Simulation summary

## SrScSn (space group P4/nmm, No. 129)
r²SCAN results
reflectance (450 nm): 42 %
reflectance (550 nm): 44 %
reflectance (633 nm): 44 %
reflectance (650 nm): 44 %

## AgAu2Zn2 (space group P4/mbm, No. 127)
r²SCAN results
reflectance (450 nm): 71 %
reflectance (550 nm): 72 %
reflectance (633 nm): 73 %
reflectance (650 nm): 73 %

## Pd8PtBi2 (space group Immm)
r²SCAN results
reflectance (450 nm): 61 %
reflectance (550 nm): 63 %
reflectance (633 nm): 66 %
reflectance (650 nm): 67 %

## La3CoBi (space group Pm-3m, No. 221)
r²SCAN+rVV10 results
reflectance (450 nm): 46 %
reflectance (550 nm): 45 %
reflectance (633 nm): 41 %
reflectance (650 nm): 40 %

## Cu5Zn2 (space group C2/c, No. 15)
r²SCAN results
reflectance (450 nm): 61 %
reflectance (550 nm): 79 %
reflectance (633 nm): 88 %
reflectance (650 nm): 89 %

## Y4Rh3Ir (space group P4/mmm, No. 123)
r²SCAN results
reflectance (450 nm): 32 %
reflectance (550 nm): 47 %
reflectance (633 nm): 59 %
reflectance (650 nm): 61 %

## YCoSi3 (space group I4mm, No. 107)
r²SCAN results
reflectance (450 nm): 55 %
reflectance (550 nm): 56 %
reflectance (633 nm): 58 %
reflectance (650 nm): 58 %

## Ag4Zn5Sn (space group Immm, No. 71)
r²SCAN results
reflectance (450 nm): 57 %
reflectance (550 nm): 69 %
reflectance (633 nm): 77 %
reflectance (650 nm): 78 %

## CsCl-type MgPd (space group Pm-3m)
r²SCAN results
reflectance (450 nm): 53 %
reflectance (550 nm): 63 %
reflectance (633 nm): 69 %
reflectance (650 nm): 70 %

## CaMg3In2 (space group C2/m, No. 12)
r²SCAN results
reflectance (450 nm): 71 %
reflectance (550 nm): 70 %
reflectance (633 nm): 70 %
reflectance (650 nm): 69 %

## Rh2IrIn3 (space group Cmmm, No. 65)
r²SCAN results
reflectance (450 nm): 42 %
reflectance (550 nm): 47 %
reflectance (633 nm): 51 %
reflectance (650 nm): 51 %

## SrCoZnP (space group P4/nmm, No. 129)
r²SCAN+rVV10 results
reflectance (450 nm): 49 %
reflectance (550 nm): 52 %
reflectance (633 nm): 59 %
reflectance (650 nm): 59 %

## Yb2PdGe6 (space group Cmce, No. 64)
r²SCAN results
reflectance (450 nm): 53 %
reflectance (550 nm): 51 %
reflectance (633 nm): 51 %
reflectance (650 nm): 51 %

## RhPd2Cu (space group R3m, No. 160)
r²SCAN results
reflectance (450 nm): 67 %
reflectance (550 nm): 68 %
reflectance (633 nm): 69 %
reflectance (650 nm): 70 %

## Ca5Au2Sn (space group I4/mcm)
r²SCAN results
reflectance (450 nm): 49 %
reflectance (550 nm): 54 %
reflectance (633 nm): 55 %
reflectance (650 nm): 54 %

## ordered LiHg0.2Cd0.8 (space group P4/mmm, No. 123)
r²SCAN results
reflectance (450 nm): 84 %
reflectance (550 nm): 80 %
reflectance (633 nm): 79 %
reflectance (650 nm): 80 %

## PaPdSi (space group P3m1, No. 156)
r²SCAN results
reflectance (450 nm): 51 %
reflectance (550 nm): 49 %
reflectance (633 nm): 58 %
reflectance (650 nm): 57 %

## CaMgAu (space group P-62m, No. 189)
r²SCAN results
reflectance (450 nm): 65 %
reflectance (550 nm): 72 %
reflectance (633 nm): 71 %
reflectance (650 nm): 71 %

## Bi3Se2S2 (space group C2/m, No. 12)
r²SCAN+rVV10 results
reflectance (450 nm): 48 %
reflectance (550 nm): 44 %
reflectance (633 nm): 38 %
reflectance (650 nm): 37 %

## Zr4IrAl (space group I422)
r²SCAN results
reflectance (450 nm): 55 %
reflectance (550 nm): 57 %
reflectance (633 nm): 57 %
reflectance (650 nm): 59 %

## spinel CuRh2S4 (space group Fd-3m)
r²SCAN results
reflectance (450 nm): 47 %
reflectance (550 nm): 41 %
reflectance (633 nm): 41 %
reflectance (650 nm): 41 %

## ordered Sc2SbTe0.5Se0.5 (space group P2/m, No. 10)
r²SCAN results
reflectance (450 nm): 36 %
reflectance (550 nm): 34 %
reflectance (633 nm): 34 %
reflectance (650 nm): 34 %

## SrNiAl4 (space group Cmcm)
r²SCAN results
reflectance (450 nm): 59 %
reflectance (550 nm): 58 %
reflectance (633 nm): 62 %
reflectance (650 nm): 62 %

## Mg5Cu (space group P4/mmm, No. 123)
r²SCAN results
reflectance (450 nm): 89 %
reflectance (550 nm): 89 %
reflectance (633 nm): 88 %
reflectance (650 nm): 88 %

## ZrRh2 (space group P63/mmc)
r²SCAN results
reflectance (450 nm): 57 %
reflectance (550 nm): 60 %
reflectance (633 nm): 57 %
reflectance (650 nm): 57 %

## Ba4SrBi3O12 (space group C2/m, No. 12)
r²SCAN results
reflectance (450 nm): 13 %
reflectance (550 nm): 19 %
reflectance (633 nm): 21 %
reflectance (650 nm): 20 %

## Ba2Pd4CuGe3 (space group P-4m2)
r²SCAN results
reflectance (450 nm): 34 %
reflectance (550 nm): 51 %
reflectance (633 nm): 56 %
reflectance (650 nm): 57 %

## ZrAgAuZn (space group F-43m, No. 216)
r²SCAN results
reflectance (450 nm): 38 %
reflectance (550 nm): 43 %
reflectance (633 nm): 47 %
reflectance (650 nm): 50 %

## CrNi9Zn2 (space group P4/mmm, No. 123)
r²SCAN results
reflectance (450 nm): 62 %
reflectance (550 nm): 70 %
reflectance (633 nm): 73 %
reflectance (650 nm): 73 %

## ScRuGa2 (space group Fm-3m, No. 225)
r²SCAN results
reflectance (450 nm): 47 %
reflectance (550 nm): 49 %
reflectance (633 nm): 46 %
reflectance (650 nm): 46 %

## ZnSn (space group P63/mmc, No. 194)
r²SCAN results
reflectance (450 nm): 81 %
reflectance (550 nm): 73 %
reflectance (633 nm): 82 %
reflectance (650 nm): 83 %

## La2IrPt3Ga4 (space group P-4m2, No. 115)
r²SCAN results
reflectance (450 nm): 49 %
reflectance (550 nm): 52 %
reflectance (633 nm): 52 %
reflectance (650 nm): 53 %